Calculated properties

[DFT (r2SCAN)] amorphous In-Ga-Zn oxide (In:Ga:Zn = 4:2:3), In atom (bonded to 5 O; 3.98 Å from the defect) at interstitial H (charge +1; as a hydroxyl; nearest metals Ga at 2.3 Å, Zn at 2.4 Å, Ga at 2.8 Å, In at 3.1 Å and Zn at 3.2 Å) (remark: not checked against measurements; a learned potential made the glass; without the cell's charged background, about 0.2 eV higher per unit of positive charge; with the core hole its sign may differ): In 1s binding energy shift in the initial-state approximation, relative to the In mean in the pristine film = -0.22 eV, initial-state In 1s core-level binding energy shift relative to the same atom in the defect-free structure = -0.04 eV
[DFT (r2SCAN)] amorphous InGaZnO4 of low density (4.75 g/cm³), In atom (neighbours O at 2.05, 2.07, 2.10, 2.13 and 2.22 Å; nearest metal Zn at 3.10 Å), defect-free, quenched sample 4 (remark: not checked against measurements; a learned potential made the glass): In 1s binding energy shift in the initial-state approximation, relative to the In mean in the pristine film = -0.27 eV
[DFT (r2SCAN)] amorphous indium gallium zinc oxide with an atomic ratio of In:Ga:Zn = 4:1:1, In atom (bonded to 6 O; 4.00 Å from the defect) at interstitial H (charge -1; as H on metal; nearest metals Zn at 1.6 Å, In at 1.8 Å, In at 3.0 Å, Ga at 3.2 Å and In at 3.2 Å) (remark: not checked against measurements; a learned potential made the glass; usually not the lowest form at this charge; without the cell's charged background, about 0.2 eV higher per unit of positive charge; with the core hole its sign may differ): In 1s binding energy shift in the initial-state approximation, relative to the In mean in the pristine film = -0.45 eV, initial-state In 1s core-level binding energy shift relative to the same atom in the defect-free structure = -0.07 eV
[DFT (r2SCAN)] amorphous In-Ga-Zn oxide (In:Ga:Zn = 2:1:1), In atom (bonded to 5 O and 1 H; to 6 O without the defect; 2.36 Å from the defect) at an O vacancy holding two H (charge +2; as one H on metal and a hydroxyl; the missing O was bonded to 3 In and 1 Zn; nearest metals Zn at 1.8 Å, In at 2.1 Å, In at 2.4 Å, In at 2.4 Å and Ga at 3.8 Å) (remark: not checked against measurements; a learned potential made the glass; without the cell's charged background, about 0.2 eV higher per unit of positive charge; with the core hole its sign may differ): In 1s binding energy shift in the initial-state approximation, relative to the In mean in the pristine film = 0.60 eV, initial-state In 1s core-level binding energy shift relative to the same atom in the defect-free structure = 0.46 eV
[DFT (r2SCAN)] amorphous In-Ga-Zn oxide (In:Ga:Zn = 3:1:2), In atom (bonded to 5 O; to 6 O without the defect; 2.63 Å from the defect) at an O vacancy (charge 0; the missing O was bonded to 1 In, 1 Ga and 2 Zn; nearest metals Ga at 1.7 Å, Zn at 1.8 Å, Zn at 1.9 Å, In at 2.6 Å and Ga at 3.3 Å) (remark: not checked against measurements; a learned potential made the glass; with the core hole its sign may differ): In 1s binding energy shift in the initial-state approximation, relative to the In mean in the pristine film = 0.41 eV, initial-state In 1s core-level binding energy shift relative to the same atom in the defect-free structure = 0.20 eV
[DFT (r2SCAN)] amorphous indium gallium zinc oxide with an atomic ratio of In:Ga:Zn = 1:1:2, In atom (with a share of the trapped electrons; neighbours O at 2.10, 2.14, 2.20 and 2.43 Å; nearest metal Zn at 2.76 Å; 3.35 Å from the defect) at an O vacancy holding one H (charge -1; as H on metal; the missing O was bonded to 1 In, 1 Ga and 2 Zn; nearest metals Zn at 1.9 Å, Zn at 1.9 Å, In at 2.5 Å, Ga at 2.9 Å and In at 3.4 Å) (remark: not checked against measurements; a learned potential made the glass; it may ionize in a larger cell; metals trap two of the electrons, and in HSE06 such forms are almost never as stable as charge +1; includes a lasting rearrangement of the glass; without the cell's charged background, about 0.2 eV higher per unit of positive charge; with the core hole its sign may differ): In 1s binding energy shift in the initial-state approximation, relative to the In mean in the pristine film = 0.10 eV, initial-state In 1s core-level binding energy shift relative to the same atom in the defect-free structure = -0.11 eV
[DFT (r2SCAN)] amorphous In-Ga-Zn oxide (In:Ga:Zn = 3:1:1), In atom (bonded to 6 O; 2.67 Å from the defect) at interstitial H (charge -1; as a hydroxyl; nearest metals In at 2.7 Å, In at 2.8 Å, In at 2.9 Å, Ga at 2.9 Å and Zn at 3.1 Å) (remark: not checked against measurements; a learned potential made the glass; it may ionize in a larger cell; metals trap two of the electrons, and in HSE06 such forms are almost never as stable as charge +1; includes a lasting rearrangement of the glass; without the cell's charged background, about 0.2 eV higher per unit of positive charge; with the core hole its sign may differ): In 1s binding energy shift in the initial-state approximation, relative to the In mean in the pristine film = 0.15 eV, initial-state In 1s core-level binding energy shift relative to the same atom in the defect-free structure = 0.47 eV
[DFT (r2SCAN)] amorphous indium gallium oxide with an atomic In:Ga ratio of 3:1, In atom (bonded to 5 O; to 6 O without the defect; 2.59 Å from the defect) at an O vacancy holding one H (charge -1; as H on metal; the missing O was bonded to 3 In and 1 Ga; nearest metals Ga at 1.3 Å, In at 1.7 Å, In at 2.6 Å, In at 2.6 Å and In at 3.7 Å) (remark: not checked against measurements; a learned potential made the glass; metals trap two of the electrons, and in HSE06 such forms are almost never as stable as charge +1; without the cell's charged background, about 0.2 eV higher per unit of positive charge; with the core hole its sign may differ): In 1s binding energy shift in the initial-state approximation, relative to the In mean in the pristine film = 0.15 eV, initial-state In 1s core-level binding energy shift relative to the same atom in the defect-free structure = 0.07 eV
[DFT (r2SCAN)] amorphous indium gallium zinc oxide with an atomic ratio of In:Ga:Zn = 10:1:1, In atom (bonded to 6 O; 3.87 Å from the defect) at an O vacancy holding two H (charge +2; as one H on metal and a hydroxyl; the missing O was bonded to 3 In and 1 Zn; nearest metals In at 1.9 Å, In at 2.3 Å, Zn at 2.6 Å, In at 2.8 Å and In at 3.4 Å) (remark: not checked against measurements; a learned potential made the glass; without the cell's charged background, about 0.2 eV higher per unit of positive charge; with the core hole its sign may differ): In 1s binding energy shift in the initial-state approximation, relative to the In mean in the pristine film = 0.26 eV, initial-state In 1s core-level binding energy shift relative to the same atom in the defect-free structure = 0.17 eV
[DFT (r2SCAN)] amorphous indium zinc oxide with an atomic In:Zn ratio of 2:1, In atom (bonded to 6 O; 2.68 Å from the defect) at interstitial H (charge +1; as a hydroxyl; nearest metals Zn at 2.4 Å, In at 2.7 Å, In at 2.7 Å, Zn at 2.8 Å and In at 2.9 Å) (remark: not checked against measurements; a learned potential made the glass; includes a lasting rearrangement of the glass; without the cell's charged background, about 0.2 eV higher per unit of positive charge; with the core hole its sign may differ): In 1s binding energy shift in the initial-state approximation, relative to the In mean in the pristine film = -0.04 eV, initial-state In 1s core-level binding energy shift relative to the same atom in the defect-free structure = -0.01 eV
[DFT (r2SCAN)] In2O3 in the amorphous phase, In atom (bonded to 6 O; 3.94 Å from the defect) at an O vacancy holding one H (charge -1; as H on metal; the missing O was bonded to 3 In; nearest metals In at 2.1 Å, In at 2.4 Å, In at 2.5 Å, In at 3.2 Å and In at 3.6 Å) (remark: not checked against measurements; a learned potential made the glass; it may ionize in a larger cell; metals trap two of the electrons, and in HSE06 such forms are almost never as stable as charge +1; includes a lasting rearrangement of the glass; without the cell's charged background, about 0.2 eV higher per unit of positive charge; with the core hole its sign may differ): In 1s binding energy shift in the initial-state approximation, relative to the In mean in the pristine film = -0.02 eV, initial-state In 1s core-level binding energy shift relative to the same atom in the defect-free structure = -0.12 eV
[DFT (r2SCAN)] amorphous indium zinc oxide with an atomic In:Zn ratio of 1:1, In atom (bonded to 6 O; 3.75 Å from the defect) at interstitial H (charge +1; as a hydroxyl; nearest metals In at 2.3 Å, Zn at 2.5 Å, In at 2.6 Å, In at 2.6 Å and In at 2.9 Å) (remark: not checked against measurements; a learned potential made the glass; without the cell's charged background, about 0.2 eV higher per unit of positive charge; with the core hole its sign may differ): In 1s binding energy shift in the initial-state approximation, relative to the In mean in the pristine film = -0.48 eV, initial-state In 1s core-level binding energy shift relative to the same atom in the defect-free structure = 0.01 eV
[DFT (r2SCAN)] amorphous indium gallium zinc oxide with an atomic ratio of In:Ga:Zn = 1:1:4, In atom (bonded to 5 O; 2.80 Å from the defect) at interstitial H (charge -1; as a hydroxyl; nearest metals Zn at 2.5 Å, Zn at 2.6 Å, In at 2.7 Å, In at 2.8 Å and Zn at 2.9 Å) (remark: not checked against measurements; a learned potential made the glass; it may ionize in a larger cell; metals trap two of the electrons, and in HSE06 such forms are almost never as stable as charge +1; without the cell's charged background, about 0.2 eV higher per unit of positive charge; with the core hole its sign may differ): In 1s binding energy shift in the initial-state approximation, relative to the In mean in the pristine film = -0.08 eV, initial-state In 1s core-level binding energy shift relative to the same atom in the defect-free structure = 0.27 eV
[DFT (r2SCAN)] amorphous indium gallium oxide with an atomic In:Ga ratio of 1:1, In atom (bonded to 5 O and 1 H; to 6 O without the defect; 2.02 Å from the defect) at an O vacancy holding two H (charge 0; as two H on metals; the missing O was bonded to 1 In and 2 Ga; nearest metals Ga at 1.9 Å, Ga at 2.0 Å, In at 2.2 Å, In at 3.5 Å and Ga at 3.7 Å) (remark: not checked against measurements; a learned potential made the glass; with the core hole its sign may differ): In 1s binding energy shift in the initial-state approximation, relative to the In mean in the pristine film = 0.08 eV, initial-state In 1s core-level binding energy shift relative to the same atom in the defect-free structure = 0.40 eV
[DFT (r2SCAN)] amorphous indium gallium zinc oxide with an atomic ratio of In:Ga:Zn = 5:1:3, In atom (bonded to 6 O; 3.86 Å from the defect) at an O vacancy holding one H (charge -1; as H on metal; the missing O was bonded to 2 In, 1 Ga and 1 Zn; nearest metals In at 1.8 Å, In at 1.9 Å, In at 2.7 Å, In at 3.3 Å and Ga at 3.6 Å) (remark: not checked against measurements; a learned potential made the glass; it may ionize in a larger cell; metals trap two of the electrons, and in HSE06 such forms are almost never as stable as charge +1; without the cell's charged background, about 0.2 eV higher per unit of positive charge; with the core hole its sign may differ): In 1s binding energy shift in the initial-state approximation, relative to the In mean in the pristine film = 0.00 eV, initial-state In 1s core-level binding energy shift relative to the same atom in the defect-free structure = -0.14 eV
[DFT (r2SCAN)] amorphous indium gallium oxide with an atomic In:Ga ratio of 2:1, In atom (bonded to 6 O; 3.53 Å from the defect) at an O vacancy holding one H (charge -1; as H on metal; the missing O was bonded to 2 In and 1 Ga; nearest metals In at 1.4 Å, In at 1.9 Å, Ga at 2.2 Å, In at 3.4 Å and In at 3.4 Å) (remark: not checked against measurements; a learned potential made the glass; metals trap two of the electrons, and in HSE06 such forms are almost never as stable as charge +1; without the cell's charged background, about 0.2 eV higher per unit of positive charge; with the core hole its sign may differ): In 1s binding energy shift in the initial-state approximation, relative to the In mean in the pristine film = -0.28 eV, initial-state In 1s core-level binding energy shift relative to the same atom in the defect-free structure = 0.05 eV